First-principles data

Within r²SCAN, zinc-blende CuBr is found to have a total magnetic moment per atom of 0.00 μB/atom.
Within r²SCAN+rVV10, InAsO₃ [Pnma, #62] is found to have a shear modulus of elasticity of 63 GPa and an elastic modulus (E) of 162 GPa.
Pr₂NdSi₄ [Immm, #71] was studied in r²SCAN, where its width of the energy window where the principal components of Re ε differ in sign equals 0.00 eV, its C* value in CIELAB colour space equals 6, its L* equals 76, its a* (redness/greenness) equals -1, its color coordinate b* equals 6 and its minimum ħω_p over polarizations equals 2.15 eV.
Sc₄GaS₃ [P6₃/mmc, #194] (element: Ga, at: M) was studied in a learned potential, harmonic, on a structure that the potential relaxed and DFT didn't, where its wavenumber of the lowest-lying q = 0 optical phonon computed with an ML potential (negative for an unstable mode) equals 56 cm^-1, its highest Γ-point phonon frequency without LO-TO splitting (machine-learning potential) equals 356 cm^-1, its phonon ω_min over cell-doubling q (ML potential, < 0 if imaginary) equals 29 cm^-1, its frequency of the most unstable phonon mode with a machine-learned interatomic potential (negative, or 0 if all modes are stable) equals 0 cm^-1, its highest phonon frequency from a machine-learned interatomic potential equals 361 cm^-1 and its ⟨ωph⟩ (ML potential) equals 225 cm^-1.